First-principles data

With r2SCAN meta-GGA, we obtain for Sm5Ir2 (space group C2/c) a worst-axis ρ_0λ of 30.5 ×10⁻¹⁶ Ω m².
With r2SCAN meta-GGA, we obtain for In₆Mg₁₂Ru (space group No. 148) a worst-axis ρ_0λ of 22.6 ×10⁻¹⁶ Ω m².
With r2SCAN meta-GGA, we obtain for CrMn2Ru (space group P4/mmm) a worst-axis ρ_0λ of 19.1 ×10⁻¹⁶ Ω m² and a transport spin polarisation of 67 %.
Calculations on Bi₅Sc₆Te (space group No. 12) with r2SCAN+rVV10 yield a worst-axis ρ_0λ of 35.2 ×10⁻¹⁶ Ω m².
With r2SCAN meta-GGA, we obtain for C₂GaMo₄Zn (space group No. 187) a worst-axis ρ_0λ of 36.2 ×10⁻¹⁶ Ω m².
Calculations on Ba₆NPt₂ (space group No. 14) with r2SCAN meta-GGA yield a worst-axis ρ_0λ of 55.5 ×10⁻¹⁶ Ω m².
Calculations on MgRhBi2 (space group P-3m1) with r2SCAN meta-GGA yield a worst-axis ρ_0λ of 33.3 ×10⁻¹⁶ Ω m².
With r2SCAN meta-GGA, we obtain for Ba₂Cu₅Zn₅ (space group No. 47) a worst-axis ρ_0λ of 19.3 ×10⁻¹⁶ Ω m².